Calculated properties

Calculations on Mg2HgZn2Se5 [I-4m2] with r²SCAN yield a hole mass (harmonic mean over directions) of 0.419 m_e.
With GGA-PBEsol, we obtain for a (100) film of Al2 Ni1 (about 8 Å thick ({100} on the underlying tetragonal axes), with Ga for the outermost Al) a work function of 4.71 eV.
With rev-vdW-DF2, we obtain for Nb3 Ta1 Te4 Ti4 [I4mm, #107] a density of states within about 0.4 eV of the Fermi level of 0.762 states/eV per atom and an energy of mixing from TiNbTe and TiTaTe in the P4/nmm structure of -0.050 meV/atom.
Calculations on a Si dopant on a B site (Si_B) (site 2 of 2) in copper tetraborate (CuB4O7) [Cmcm, #63] (1 in 16) with SOGGA (remark: doubtful: it includes the strain energy of another functional's geometry) yield a substitution energy of -0.42 eV.